Relaxed structures from a DFT study of In on Hf's site next to In on Hf's site in HfO2 (P21/c)

They can include metastable forms and reference structures, such as a clean host or a free molecule. Learned potentials proposed many of the starting structures, and made any amorphous part.

A periodic cell (Hf46In2O96), relaxed in HSE06:
144
Lattice="-4.2463 10.3485 -5.2284 4.2463 10.3485 5.2284 11.134 -5.1742 -5.2284" pbc="T T T"
In 7.746 7.624 -9.026
O 6.283 6.446 -7.954
O 6.617 3.828 -7.81
O 6.665 9.144 -7.711
O 8.516 1.705 -7.052
O 3.436 6.863 -7.055
Hf 5.072 2.781 -6.767
Hf 5.156 7.963 -6.751
Hf -0.009 7.989 -6.749
In 7.247 5.215 -6.393
Hf 7.327 0.211 -6.317
Hf 2.22 5.397 -6.321
Hf 2.216 10.562 -6.317
Hf 7.339 10.587 -6.324
O 9.018 -0.89 -6.019
O 3.915 4.285 -6.008
O 9.097 4.299 -5.995
O 8.464 6.948 -6.045
O -1.201 9.463 -6.007
O 3.923 9.457 -6.024
O 9.09 9.537 -6.02
O 10.841 -3.883 -5.426
O 5.757 11.7 -5.356
O 5.749 1.309 -5.347
O 10.903 1.346 -5.35
O 0.647 6.506 -5.346
O 5.8 6.506 -5.259
O 10.99 6.506 -5.325
O 0.639 11.678 -5.331
O 10.909 11.686 -5.339
O 6.201 3.802 -5.097
O 1.124 9.022 -5.113
O 6.235 9.057 -5.116
O 8.416 6.456 -4.672
O 8.088 0.915 -4.445
O 2.958 6.067 -4.434
O -2.198 11.172 -4.381
O 2.957 11.247 -4.444
O 8.083 11.267 -4.446
Hf 9.896 4.929 -4.164
Hf 4.651 10.147 -4.152
Hf 9.809 15.318 -4.161
Hf 9.783 -0.207 -4.141
Hf 4.662 4.969 -4.132
Hf -0.476 10.146 -4.131
Hf 9.778 10.158 -4.129
Hf 6.887 2.374 -3.699
Hf 12.045 2.358 -3.701
Hf 12.055 7.537 -3.687
Hf 1.768 7.556 -3.701
Hf 6.844 7.62 -3.701
Hf 1.766 12.724 -3.692
Hf 6.882 12.732 -3.715
Hf 12.021 12.714 -3.71
O 8.617 -1.702 -3.397
O 3.473 3.484 -3.38
O 8.556 3.595 -3.397
O -1.64 8.623 -3.407
O 3.484 8.65 -3.399
O 8.552 8.743 -3.358
O 3.469 13.84 -3.397
O 8.562 13.846 -3.405
O -1.62 13.747 -3.252
O 5.328 1.259 -2.724
O 10.442 1.291 -2.745
O 0.207 6.429 -2.733
O 5.32 6.446 -2.704
O 10.47 6.419 -2.738
O 0.179 11.617 -2.694
O 5.318 11.6 -2.736
O 10.446 11.585 -2.725
O 5.342 16.787 -2.73
O 5.807 -1.255 -2.498
O 0.686 3.919 -2.514
O 5.787 3.924 -2.482
O 10.938 3.913 -2.513
O 0.679 9.094 -2.495
O 5.806 9.077 -2.505
O 10.918 9.071 -2.496
O 0.706 14.27 -2.462
O 5.796 14.27 -2.503
O 7.718 6.75 -1.989
O 2.523 1.695 -1.814
O 7.657 1.705 -1.838
O 12.773 1.717 -1.828
O 2.519 6.872 -1.809
O 12.773 6.876 -1.826
O 2.532 12.048 -1.83
O 7.637 12.026 -1.839
O 2.537 17.218 -1.832
Hf -0.899 2.804 -1.537
Hf 4.221 2.797 -1.512
Hf 9.349 2.823 -1.537
Hf -0.906 7.973 -1.537
Hf 4.221 7.959 -1.514
Hf 9.357 7.969 -1.548
Hf 4.24 13.155 -1.529
Hf -0.816 13.198 -1.422
Hf 1.328 0.216 -1.072
Hf 1.32 5.38 -1.088
Hf 6.453 5.387 -1.088
Hf 11.587 5.392 -1.085
Hf 1.366 10.56 -1.095
Hf 6.456 10.554 -1.084
Hf 1.356 15.758 -1.077
O 8.14 4.265 -0.761
O 13.284 4.277 -0.795
O 8.134 9.398 -0.761
O 3.063 9.466 -0.794
O 3.051 14.634 -0.787
O 3.01 4.247 -0.732
O 4.877 6.486 -0.099
O 10.013 6.506 -0.124
O 4.899 11.672 -0.126
O 5.349 3.846 0.139
O 0.184 3.889 0.053
O 10.475 3.859 0.101
O 0.272 9.022 0.126
O 5.37 9.005 0.112
O 10.485 9.016 0.116
O 0.245 14.2 0.135
O 5.373 14.188 0.108
O 0.233 19.358 0.096
O 7.237 6.114 0.744
O 2.065 6.013 0.819
O 12.338 6.067 0.783
O 2.116 11.226 0.801
O 7.219 11.239 0.778
O 2.095 16.4 0.793
Hf 3.763 4.918 1.131
Hf 8.915 4.968 1.084
Hf 3.81 10.132 1.093
Hf 8.917 10.122 1.089
Hf 3.809 15.307 1.083
Hf 6.014 7.546 1.53
Hf 11.158 7.549 1.528
Hf 6.025 12.719 1.526
O 2.623 8.63 1.81
O 7.718 8.66 1.847
O 2.61 13.825 1.818
O 4.451 6.421 2.505
O 4.464 11.61 2.477
O 4.928 9.091 2.731
Hf 3.357 7.978 3.701

A periodic cell (Hf46In2O96, charge -2), relaxed in HSE06:
144
Lattice="-4.2463 10.3485 -5.2284 4.2463 10.3485 5.2284 11.134 -5.1742 -5.2284" pbc="T T T"
Hf 7.775 7.533 -8.927
O 6.137 6.512 -8.045
O 6.608 3.96 -7.747
O 6.678 9.115 -7.732
O 8.518 6.93 -7.072
O 8.556 1.691 -6.972
O 3.384 6.89 -7.04
Hf 5.122 2.806 -6.765
Hf 5.136 7.947 -6.759
Hf -0.019 7.977 -6.754
Hf 7.345 0.233 -6.325
In 7.365 5.343 -6.302
Hf 2.212 5.389 -6.309
Hf 2.22 10.557 -6.309
Hf 7.34 10.562 -6.313
O 9.053 -0.896 -6.015
O 3.911 4.297 -6.025
O 9.146 4.28 -5.99
O -1.19 9.476 -6.032
O 3.934 9.467 -6.026
O 9.048 9.477 -6.024
O 10.901 -3.843 -5.37
O 10.837 11.636 -5.407
O 5.761 1.31 -5.335
O 10.91 1.321 -5.33
O 0.638 6.511 -5.345
O 5.727 6.518 -5.315
O 10.906 6.504 -5.336
O 0.656 11.692 -5.345
O 5.76 11.677 -5.344
O 6.199 3.787 -5.088
O 1.125 9.018 -5.114
O 6.254 9.018 -5.116
O 8.07 0.859 -4.407
O 2.947 6.044 -4.424
O -2.166 11.224 -4.443
O 2.954 11.213 -4.419
O 8.072 11.226 -4.426
O 8.114 6.066 -4.348
Hf 4.685 4.965 -4.155
Hf 9.793 -0.221 -4.135
Hf 9.802 4.955 -4.135
Hf -0.45 10.132 -4.134
Hf 4.677 10.124 -4.147
Hf 9.821 10.163 -4.138
Hf 9.796 15.312 -4.139
Hf 6.894 2.364 -3.701
Hf 12.031 2.368 -3.7
Hf 1.771 7.545 -3.696
Hf 6.915 7.539 -3.709
Hf 12.026 7.548 -3.702
Hf 1.769 12.721 -3.697
Hf 6.897 12.72 -3.701
In 12.042 12.78 -3.682
O 8.592 -1.694 -3.404
O 3.488 3.466 -3.409
O 8.612 3.451 -3.405
O 3.499 8.625 -3.417
O -1.545 8.654 -3.39
O 8.621 8.659 -3.403
O -1.635 13.824 -3.421
O 3.491 13.804 -3.424
O 8.579 13.826 -3.416
O 5.325 1.255 -2.725
O 10.445 1.265 -2.729
O 0.225 6.411 -2.728
O 5.334 6.43 -2.72
O 10.464 6.44 -2.718
O 0.205 11.602 -2.726
O 5.319 11.603 -2.732
O 10.404 11.589 -2.694
O 5.32 16.78 -2.73
O 5.798 -1.252 -2.496
O 0.682 3.907 -2.491
O 5.804 3.921 -2.489
O 10.926 3.92 -2.495
O 0.734 9.092 -2.488
O 5.804 9.101 -2.501
O 10.95 9.09 -2.499
O 0.677 14.263 -2.502
O 5.793 14.272 -2.5
O 2.521 1.711 -1.818
O 7.636 1.715 -1.797
O 12.759 1.714 -1.817
O 2.527 6.882 -1.81
O 7.632 6.913 -1.787
O 12.779 6.876 -1.819
O 2.519 12.058 -1.815
O 7.625 12.069 -1.812
O 2.516 17.237 -1.823
Hf -0.891 2.802 -1.525
Hf 4.234 2.804 -1.53
Hf 9.357 2.8 -1.528
Hf -0.883 7.975 -1.516
Hf 4.241 7.976 -1.532
Hf 9.362 7.988 -1.531
Hf -0.922 13.145 -1.528
Hf 4.232 13.151 -1.528
Hf 1.327 0.204 -1.089
Hf 1.335 5.384 -1.085
Hf 6.46 5.396 -1.09
Hf 11.582 5.394 -1.087
Hf 1.333 10.559 -1.081
Hf 6.46 10.569 -1.091
Hf 1.321 15.747 -1.076
O 3.055 4.298 -0.798
O 8.176 4.307 -0.805
O 13.275 4.288 -0.803
O 3.067 9.479 -0.803
O 8.174 9.481 -0.797
O 3.051 14.64 -0.815
O 4.892 6.509 -0.119
O 9.998 6.502 -0.116
O 4.891 11.681 -0.118
O 0.239 3.846 0.116
O 5.369 3.849 0.117
O 10.479 3.84 0.114
O 0.291 9.014 0.133
O 5.372 9.017 0.11
O 10.481 9.006 0.116
O 0.234 14.182 0.118
O 5.36 14.191 0.114
O 0.207 19.391 0.064
O 7.198 6.041 0.805
O 2.089 6.055 0.797
O 12.31 6.056 0.79
O 2.089 11.228 0.8
O 7.201 11.224 0.801
O 2.072 16.355 0.774
Hf 3.799 4.956 1.092
Hf 8.918 4.961 1.086
Hf 3.797 10.13 1.085
Hf 8.923 10.137 1.083
Hf 3.766 15.319 1.078
Hf 6.02 7.546 1.524
Hf 11.144 7.549 1.531
Hf 6.02 12.727 1.53
O 2.615 8.637 1.814
O 7.738 8.635 1.811
O 2.619 13.797 1.814
O 4.453 6.435 2.482
O 4.456 11.597 2.491
O 4.933 9.088 2.713
Hf 3.353 7.974 3.709

A periodic cell (Hf46In2O96), relaxed in DD-r2SCAN (22% exact exchange):
144
Lattice="-4.2408 10.328 -5.2028 4.2408 10.328 5.2028 11.0645 -5.164 -5.2028" pbc="T T T"
In 7.679 7.608 -8.981
O 6.227 6.43 -7.906
O 6.569 3.825 -7.772
O 6.621 9.122 -7.678
O 8.439 1.725 -6.997
O 3.384 6.869 -7.002
Hf 5.032 2.774 -6.732
Hf 5.112 7.943 -6.718
Hf -0.027 7.97 -6.714
In 7.199 5.209 -6.361
Hf 7.271 0.209 -6.286
Hf 2.189 5.383 -6.289
Hf 2.185 10.537 -6.285
Hf 7.283 10.561 -6.293
O 8.971 -0.866 -6.009
O 3.893 4.296 -5.996
O 9.054 4.316 -5.992
O 8.385 6.961 -5.99
O -1.198 9.467 -5.994
O 3.898 9.456 -6.01
O 9.042 9.536 -6.01
O 10.768 -3.87 -5.387
O 5.698 1.31 -5.314
O 10.827 1.345 -5.318
O 0.621 6.495 -5.314
O 10.912 6.495 -5.295
O 0.614 11.657 -5.299
O 5.706 11.678 -5.324
O 10.833 11.665 -5.306
O 5.746 6.495 -5.232
O 6.166 3.796 -5.076
O 1.109 9.001 -5.092
O 6.194 9.038 -5.094
O 8.339 6.41 -4.637
O 8.023 0.895 -4.405
O 2.916 6.034 -4.394
O 2.916 11.204 -4.403
O 8.016 11.222 -4.407
O -2.214 11.133 -4.337
Hf 9.727 -0.204 -4.121
Hf 9.841 4.92 -4.145
Hf 4.629 4.961 -4.112
Hf -0.485 10.13 -4.109
Hf 4.618 10.129 -4.129
Hf 9.721 10.14 -4.109
Hf 9.751 15.291 -4.136
Hf 6.839 2.372 -3.681
Hf 11.974 2.354 -3.682
Hf 1.747 7.544 -3.682
Hf 11.983 7.526 -3.669
Hf 6.799 7.606 -3.687
Hf 1.745 12.701 -3.673
Hf 6.837 12.708 -3.696
Hf 11.951 12.693 -3.691
O 8.58 -1.718 -3.398
O 3.46 3.456 -3.38
O 8.513 3.576 -3.396
O -1.624 8.582 -3.412
O 3.471 8.612 -3.398
O 8.517 8.7 -3.364
O 3.455 13.793 -3.395
O 8.526 13.798 -3.406
O -1.615 13.703 -3.248
O 5.287 1.254 -2.705
O 10.376 1.284 -2.726
O 0.192 6.414 -2.714
O 5.28 6.431 -2.687
O 10.405 6.403 -2.721
O 0.165 11.591 -2.675
O 5.277 11.575 -2.716
O 10.38 11.561 -2.706
O 5.301 16.752 -2.71
O 5.778 -1.251 -2.49
O 0.682 3.914 -2.505
O 5.757 3.918 -2.474
O 10.885 3.905 -2.505
O 0.675 9.079 -2.487
O 5.777 9.062 -2.495
O 10.864 9.055 -2.489
O 0.699 14.241 -2.453
O 5.767 14.244 -2.495
O 7.663 6.751 -1.962
O 2.49 1.712 -1.786
O 7.601 1.72 -1.813
O 12.69 1.735 -1.799
O 2.487 6.879 -1.78
O 12.69 6.884 -1.796
O 2.499 12.046 -1.8
O 7.581 12.021 -1.811
O 2.502 17.205 -1.8
Hf -0.897 2.796 -1.528
Hf 4.198 2.788 -1.504
Hf 9.301 2.814 -1.527
Hf 4.198 7.94 -1.504
Hf 9.309 7.949 -1.54
Hf -0.904 7.954 -1.53
Hf 4.217 13.126 -1.519
Hf -0.818 13.166 -1.417
Hf 1.316 0.213 -1.064
Hf 1.309 5.366 -1.082
Hf 6.414 5.373 -1.08
Hf 11.527 5.377 -1.079
Hf 1.354 10.536 -1.09
Hf 6.419 10.53 -1.078
Hf 1.343 15.722 -1.069
O 8.11 4.272 -0.77
O 13.233 4.29 -0.808
O 8.104 9.397 -0.774
O 3.062 9.469 -0.808
O 3.048 14.627 -0.8
O 3.006 4.257 -0.744
O 4.844 6.474 -0.092
O 9.958 6.494 -0.118
O 4.867 11.651 -0.118
O 0.189 3.878 0.05
O 5.329 3.836 0.136
O 10.432 3.848 0.098
O 0.279 9 0.119
O 5.35 8.984 0.109
O 10.441 8.997 0.111
O 0.249 14.169 0.13
O 5.353 14.157 0.103
O 0.238 19.318 0.094
O 2.041 5.979 0.835
O 12.266 6.034 0.799
O 7.19 6.082 0.761
O 2.09 11.18 0.819
O 7.171 11.197 0.794
O 2.068 16.343 0.812
Hf 3.748 4.91 1.128
Hf 8.877 4.96 1.081
Hf 3.796 10.115 1.089
Hf 8.877 10.104 1.085
Hf 3.795 15.28 1.08
Hf 5.986 7.534 1.525
Hf 11.106 7.537 1.521
Hf 5.997 12.696 1.52
O 2.631 8.589 1.783
O 7.698 8.623 1.823
O 2.619 13.774 1.79
O 4.43 6.405 2.5
O 4.442 11.585 2.473
O 4.917 9.076 2.716
Hf 3.353 7.959 3.685

A periodic cell (Hf46In2O96, charge -2), relaxed in DD-r2SCAN (22% exact exchange):
144
Lattice="-4.2408 10.328 -5.2028 4.2408 10.328 5.2028 11.0645 -5.164 -5.2028" pbc="T T T"
Hf 7.71 7.521 -8.88
O 6.083 6.49 -7.992
O 6.564 3.949 -7.716
O 6.629 9.098 -7.699
O 3.333 6.898 -6.986
O 8.44 6.938 -7.014
O 8.475 1.714 -6.918
Hf 5.082 2.798 -6.733
Hf 5.092 7.93 -6.725
Hf -0.036 7.958 -6.72
Hf 7.288 0.229 -6.294
In 7.307 5.332 -6.274
Hf 2.182 5.375 -6.278
Hf 2.189 10.534 -6.278
Hf 7.285 10.538 -6.282
O 9.007 -0.871 -6.005
O 3.89 4.308 -6.014
O 9.099 4.3 -5.984
O -1.186 9.479 -6.021
O 3.911 9.47 -6.014
O 9.002 9.48 -6.015
O 10.766 11.62 -5.37
O 10.826 -3.833 -5.336
O 5.712 1.312 -5.303
O 10.834 1.321 -5.299
O 0.614 6.499 -5.312
O 5.679 6.508 -5.285
O 10.832 6.495 -5.304
O 0.631 11.671 -5.313
O 5.71 11.657 -5.312
O 6.165 3.782 -5.071
O 1.112 8.998 -5.094
O 6.215 8.999 -5.096
O 8.003 0.836 -4.367
O 2.907 6.012 -4.384
O -2.183 11.18 -4.4
O 2.913 11.172 -4.379
O 8.006 11.182 -4.386
O 8.042 6.029 -4.308
Hf 9.736 -0.216 -4.115
Hf 9.742 4.949 -4.116
Hf 4.653 4.958 -4.135
Hf -0.458 10.113 -4.112
Hf 4.643 10.108 -4.126
Hf 9.762 10.145 -4.117
Hf 9.741 15.283 -4.118
Hf 6.849 2.364 -3.685
Hf 11.96 2.368 -3.681
Hf 1.75 7.533 -3.678
Hf 6.868 7.527 -3.692
Hf 11.955 7.537 -3.684
Hf 1.748 12.699 -3.678
Hf 6.851 12.698 -3.682
In 11.97 12.755 -3.666
O 8.556 -1.712 -3.406
O 3.476 3.439 -3.411
O 8.577 3.422 -3.409
O -1.533 8.611 -3.395
O 3.486 8.589 -3.418
O 8.583 8.62 -3.405
O -1.62 13.773 -3.423
O 3.479 13.756 -3.425
O 8.543 13.777 -3.418
O 5.285 1.251 -2.707
O 10.381 1.26 -2.709
O 0.21 6.397 -2.708
O 5.293 6.415 -2.701
O 10.398 6.425 -2.7
O 0.19 11.577 -2.706
O 5.279 11.578 -2.713
O 10.341 11.561 -2.677
O 5.281 16.744 -2.711
O 5.769 -1.248 -2.489
O 0.678 3.903 -2.484
O 5.776 3.915 -2.484
O 10.872 3.914 -2.488
O 0.729 9.077 -2.481
O 5.775 9.084 -2.494
O 10.896 9.074 -2.492
O 0.674 14.239 -2.493
O 5.765 14.245 -2.493
O 2.489 1.73 -1.79
O 7.579 1.733 -1.77
O 12.678 1.732 -1.789
O 2.496 6.889 -1.783
O 7.574 6.921 -1.76
O 12.696 6.884 -1.791
O 2.487 12.055 -1.788
O 7.569 12.065 -1.785
O 2.485 17.223 -1.794
Hf -0.889 2.793 -1.517
Hf 4.211 2.796 -1.521
Hf 9.308 2.792 -1.521
Hf -0.885 7.958 -1.51
Hf 4.217 7.957 -1.524
Hf 9.313 7.968 -1.523
Hf -0.919 13.115 -1.519
Hf 4.209 13.122 -1.519
Hf 1.317 0.201 -1.083
Hf 1.323 5.371 -1.079
Hf 6.425 5.382 -1.086
Hf 11.521 5.38 -1.081
Hf 1.322 10.535 -1.076
Hf 6.425 10.545 -1.085
Hf 1.31 15.714 -1.069
O 3.052 4.311 -0.812
O 8.149 4.32 -0.82
O 13.224 4.301 -0.817
O 3.064 9.481 -0.817
O 8.147 9.483 -0.811
O 3.049 14.634 -0.828
O 4.862 6.498 -0.112
O 9.943 6.493 -0.109
O 4.861 11.66 -0.111
O 0.245 3.835 0.111
O 5.35 3.839 0.111
O 10.435 3.831 0.109
O 0.295 8.993 0.127
O 5.353 8.996 0.104
O 10.437 8.987 0.11
O 0.239 14.153 0.112
O 5.341 14.16 0.109
O 0.214 19.351 0.059
O 2.066 6.022 0.813
O 7.151 6.008 0.819
O 12.239 6.023 0.806
O 2.066 11.184 0.815
O 7.154 11.181 0.817
O 2.048 16.302 0.794
Hf 3.786 4.95 1.088
Hf 8.88 4.955 1.081
Hf 3.784 10.113 1.08
Hf 8.884 10.12 1.079
Hf 3.753 15.292 1.075
Hf 5.994 7.534 1.517
Hf 11.093 7.537 1.523
Hf 5.995 12.705 1.522
O 2.623 8.599 1.787
O 7.721 8.596 1.784
O 2.627 13.748 1.786
O 4.432 6.421 2.477
O 4.435 11.572 2.485
O 4.924 9.073 2.694
Hf 3.35 7.956 3.692

A periodic cell (Hf46In2O96), relaxed in r2SCAN:
144
Lattice="-4.2421 10.3633 -5.2226 4.2421 10.3633 5.2226 11.0983 -5.1817 -5.2226" pbc="T T T"
In 7.71 7.629 -9.013
O 6.243 6.451 -7.938
O 6.6 3.836 -7.803
O 6.651 9.154 -7.703
O 8.47 1.732 -7.021
O 3.4 6.896 -7.025
Hf 5.055 2.789 -6.756
Hf -0.014 8.003 -6.739
Hf 5.132 7.977 -6.739
In 7.228 5.235 -6.384
Hf 7.295 0.215 -6.313
Hf 2.201 5.407 -6.315
Hf 2.197 10.579 -6.311
Hf 7.308 10.603 -6.318
O 9 -0.868 -6.036
O 3.91 4.312 -6.023
O 9.095 4.336 -6.022
O 8.398 7.012 -5.986
O -1.191 9.501 -6.022
O 3.914 9.492 -6.036
O 9.074 9.574 -6.04
O 10.798 -3.883 -5.411
O 5.716 1.316 -5.337
O 10.857 1.35 -5.341
O 0.626 6.518 -5.337
O 5.752 6.523 -5.253
O 10.94 6.517 -5.315
O 0.619 11.697 -5.321
O 5.724 11.721 -5.346
O 10.863 11.706 -5.329
O 6.191 3.808 -5.093
O 1.125 9.031 -5.11
O 6.217 9.073 -5.111
O 8.353 6.404 -4.622
O 8.049 0.898 -4.42
O 2.928 6.051 -4.407
O -2.21 11.163 -4.353
O 2.929 11.242 -4.417
O 8.042 11.259 -4.42
Hf 9.878 4.927 -4.158
Hf 9.781 15.337 -4.152
Hf 9.755 -0.209 -4.135
Hf 4.647 4.975 -4.125
Hf -0.477 10.159 -4.123
Hf 4.635 10.16 -4.143
Hf 9.752 10.17 -4.125
Hf 6.86 2.376 -3.696
Hf 12.008 2.356 -3.697
Hf 12.015 7.545 -3.683
Hf 1.755 7.565 -3.699
Hf 6.818 7.629 -3.706
Hf 1.752 12.74 -3.687
Hf 6.856 12.747 -3.712
Hf 11.983 12.731 -3.707
O 8.603 -1.725 -3.415
O 3.473 3.466 -3.397
O 8.54 3.584 -3.415
O -1.621 8.606 -3.431
O 3.484 8.639 -3.415
O 8.545 8.725 -3.386
O 3.469 13.838 -3.412
O 8.549 13.843 -3.424
O -1.606 13.749 -3.262
O 5.3 1.258 -2.718
O 10.401 1.286 -2.738
O 0.194 6.434 -2.727
O 10.431 6.422 -2.731
O 5.292 6.452 -2.7
O 0.166 11.63 -2.685
O 5.29 11.614 -2.729
O 10.405 11.599 -2.719
O 5.313 16.808 -2.724
O 5.799 -1.254 -2.499
O 0.691 3.927 -2.513
O 5.778 3.932 -2.48
O 10.92 3.917 -2.511
O 0.686 9.109 -2.496
O 5.798 9.094 -2.503
O 10.897 9.086 -2.497
O 0.711 14.29 -2.458
O 5.788 14.293 -2.502
O 7.679 6.784 -1.959
O 2.5 1.72 -1.79
O 7.622 1.728 -1.816
O 12.723 1.743 -1.803
O 2.497 6.904 -1.784
O 12.723 6.909 -1.8
O 2.509 12.088 -1.803
O 7.601 12.064 -1.815
O 2.512 17.267 -1.804
Hf -0.895 2.81 -1.533
Hf 4.211 2.803 -1.508
Hf 9.327 2.828 -1.532
Hf -0.9 7.984 -1.536
Hf 4.212 7.972 -1.51
Hf 9.334 7.982 -1.545
Hf 4.231 13.175 -1.524
Hf -0.814 13.216 -1.417
Hf 1.319 0.218 -1.071
Hf 1.312 5.389 -1.088
Hf 6.429 5.397 -1.086
Hf 11.553 5.401 -1.084
Hf 1.358 10.576 -1.096
Hf 6.433 10.571 -1.084
Hf 1.348 15.782 -1.076
O 8.131 4.291 -0.779
O 13.264 4.306 -0.816
O 8.125 9.434 -0.784
O 3.07 9.504 -0.816
O 3.057 14.678 -0.808
O 3.014 4.273 -0.749
O 4.853 6.498 -0.095
O 9.977 6.519 -0.12
O 4.875 11.691 -0.121
O 0.19 3.895 0.05
O 5.345 3.848 0.139
O 10.459 3.862 0.1
O 0.288 9.027 0.122
O 5.367 9.014 0.111
O 10.468 9.027 0.113
O 0.255 14.216 0.133
O 5.369 14.204 0.105
O 0.242 19.382 0.095
O 2.047 5.998 0.841
O 7.204 6.098 0.769
O 12.293 6.054 0.805
O 2.094 11.215 0.826
O 7.187 11.233 0.8
O 2.073 16.395 0.818
Hf 3.758 4.923 1.134
Hf 8.897 4.972 1.086
Hf 3.805 10.144 1.094
Hf 8.898 10.134 1.09
Hf 3.804 15.327 1.085
Hf 5.996 7.554 1.528
Hf 11.126 7.558 1.524
Hf 6.007 12.734 1.523
O 2.635 8.617 1.786
O 7.714 8.65 1.824
O 2.622 13.819 1.793
O 4.433 6.426 2.507
O 4.444 11.623 2.48
O 4.929 9.108 2.727
Hf 3.357 7.991 3.7

A periodic cell (Hf46In2O96, charge -2), relaxed in r2SCAN:
144
Lattice="-4.2421 10.3633 -5.2226 4.2421 10.3633 5.2226 11.0983 -5.1817 -5.2226" pbc="T T T"
Hf 7.742 7.542 -8.917
O 6.107 6.51 -8.024
O 6.589 3.96 -7.746
O 6.66 9.13 -7.726
O 3.353 6.922 -7.011
O 8.474 6.968 -7.04
O 8.508 1.719 -6.941
Hf 5.102 2.81 -6.756
Hf -0.024 7.991 -6.743
Hf 5.116 7.962 -6.748
Hf 7.313 0.235 -6.319
Hf 2.196 5.398 -6.304
In 7.331 5.354 -6.299
Hf 2.203 10.575 -6.304
Hf 7.311 10.579 -6.308
O 9.035 -0.874 -6.03
O 3.907 4.325 -6.039
O 9.133 4.315 -6.008
O -1.181 9.511 -6.046
O 3.928 9.503 -6.04
O 9.033 9.516 -6.041
O 10.855 -3.844 -5.358
O 10.798 11.663 -5.391
O 5.729 1.316 -5.325
O 10.864 1.326 -5.321
O 0.621 6.523 -5.335
O 5.693 6.533 -5.303
O 10.862 6.518 -5.326
O 0.638 11.712 -5.336
O 5.728 11.697 -5.335
O 6.188 3.793 -5.088
O 1.126 9.028 -5.112
O 6.241 9.029 -5.114
O 8.03 0.839 -4.381
O 2.922 6.032 -4.398
O -2.18 11.217 -4.414
O 2.928 11.209 -4.394
O 8.032 11.22 -4.401
O 8.071 6.051 -4.321
Hf 9.767 -0.222 -4.129
Hf 4.671 4.971 -4.147
Hf 9.775 4.961 -4.129
Hf -0.45 10.144 -4.127
Hf 4.662 10.137 -4.14
Hf 9.792 10.174 -4.13
Hf 9.768 15.332 -4.134
Hf 6.869 2.366 -3.699
Hf 11.992 2.37 -3.697
Hf 6.887 7.548 -3.706
Hf 1.758 7.554 -3.694
Hf 11.987 7.558 -3.7
Hf 1.757 12.738 -3.694
Hf 6.87 12.736 -3.699
In 12.001 12.794 -3.682
O 8.579 -1.719 -3.422
O 3.488 3.45 -3.426
O 8.6 3.434 -3.425
O -1.528 8.64 -3.408
O 3.498 8.617 -3.433
O 8.607 8.65 -3.42
O -1.619 13.821 -3.44
O 3.492 13.802 -3.441
O 8.564 13.823 -3.434
O 5.298 1.254 -2.719
O 10.405 1.264 -2.722
O 0.212 6.417 -2.721
O 5.306 6.436 -2.713
O 10.423 6.447 -2.713
O 0.192 11.616 -2.719
O 5.291 11.616 -2.726
O 10.36 11.598 -2.685
O 5.293 16.801 -2.723
O 5.79 -1.251 -2.497
O 0.688 3.916 -2.491
O 5.796 3.929 -2.491
O 10.904 3.928 -2.496
O 0.74 9.109 -2.488
O 5.796 9.116 -2.501
O 10.929 9.105 -2.499
O 0.685 14.288 -2.501
O 5.786 14.295 -2.501
O 2.5 1.736 -1.794
O 7.601 1.74 -1.774
O 12.711 1.739 -1.793
O 2.505 6.913 -1.787
O 7.596 6.945 -1.764
O 12.73 6.908 -1.795
O 2.498 12.097 -1.792
O 7.589 12.107 -1.789
O 2.494 17.283 -1.798
Hf -0.887 2.809 -1.521
Hf 4.225 2.81 -1.525
Hf 9.334 2.806 -1.525
Hf -0.879 7.989 -1.512
Hf 4.23 7.989 -1.527
Hf 9.338 8.001 -1.527
Hf -0.915 13.166 -1.524
Hf 4.224 13.171 -1.524
Hf 1.319 0.207 -1.089
Hf 1.327 5.393 -1.085
Hf 6.439 5.405 -1.091
Hf 11.547 5.404 -1.088
Hf 1.325 10.576 -1.082
Hf 6.438 10.585 -1.091
Hf 1.315 15.771 -1.075
O 3.06 4.327 -0.818
O 8.167 4.335 -0.826
O 13.252 4.316 -0.824
O 3.071 9.515 -0.822
O 8.165 9.516 -0.816
O 3.058 14.684 -0.835
O 4.87 6.522 -0.114
O 9.962 6.516 -0.112
O 4.868 11.7 -0.113
O 0.25 3.849 0.114
O 10.461 3.843 0.11
O 5.366 3.852 0.114
O 0.3 9.023 0.13
O 5.369 9.027 0.107
O 10.464 9.018 0.112
O 0.243 14.201 0.115
O 5.358 14.207 0.111
O 0.215 19.422 0.058
O 2.072 6.042 0.819
O 7.168 6.029 0.825
O 12.265 6.044 0.811
O 2.071 11.221 0.821
O 7.17 11.219 0.822
O 2.056 16.352 0.797
Hf 3.796 4.962 1.093
Hf 8.9 4.967 1.087
Hf 3.792 10.143 1.086
Hf 8.904 10.15 1.085
Hf 3.763 15.338 1.08
Hf 6.003 7.555 1.521
Hf 11.114 7.559 1.527
Hf 6.004 12.744 1.527
O 2.625 8.628 1.791
O 7.734 8.625 1.788
O 2.631 13.792 1.79
O 4.435 6.442 2.485
O 4.438 11.611 2.493
O 4.935 9.104 2.706
Hf 3.353 7.988 3.706
